## MnBr2·2H2O (C2/m)
r²SCAN+U+rVV10 and HSE06 results
remark: has imaginary modes
highest LO frequency of the IR-active modes: 3653 cm-1

## lanthanum fluoride selenide (P-6m2)
r²SCAN results
highest LO frequency of the IR-active modes: 373 cm-1

## Mg2ScCr3Se8 (R-3m)
r²SCAN and PBEsol+U results
highest LO frequency of the IR-active modes: 310 cm-1

## CsYZnSe3 (Cmcm)
r²SCAN and r²SCAN+rVV10 results
highest LO frequency of the IR-active modes: 250 cm-1

## Ag2B2SeS3 (C2)
r²SCAN results
highest LO frequency of the IR-active modes: 682 cm-1

## niobium oxytribromide (P-42_1m)
r²SCAN and r²SCAN+rVV10 results
highest LO frequency of the IR-active modes: 820 cm-1

## silver aluminum telluride (Pmn2_1)
r²SCAN and r²SCAN+rVV10 results
highest LO frequency of the IR-active modes: 373 cm-1

## Ba5Au2O8 (I4/mmm)
r²SCAN results
highest LO frequency of the IR-active modes: 571 cm-1